First-principles data

wurtzite AlN (#186), +3% uniaxial strain along [11-20], other dimensions held; mBJ; hole mass (harmonic mean over directions) 0.735 m_e
GeSiO4 (#65); r2SCAN meta-GGA; hole mass (harmonic mean over directions) 1.268 m_e